DFT results

Within r²SCAN, the (001) surface plane of ThCr2Si2-type PrNi$_2$As$_2$ (Pr termination above As and, on the other side, As termination above 2 Ni) is found to have a mean surface energy of 1.12 J/m² and a mean tensile surface stress averaged over directions of 0.7 N/m.
The (10$\bar{1}$4) surface plane of La$_2$ZnSnO$_6$ (R$\bar{3}$, rhombohedral) (2 O termination above La$_2$ZnSnO$_2$, from the bulk band edges) was studied in HSE, where its electron affinity equals 2.07 eV.
The (10$\bar{1}$1) surface plane of Ba$_3$FeN$_3$ (P6$_3$/m, hexagonal) (Ba termination above Ba and N, from the bulk band edges) was studied in r²SCAN, where its electron affinity equals 1.64 eV.
Se on Sb's site in half-Heusler VRuSb (F-43m) (in the growth that favours it most) was studied in r2SCAN with HSE06 band edges (remark: further charges may be stable), where its formation energy with Fermi level in mid gap equals 1.44 eV.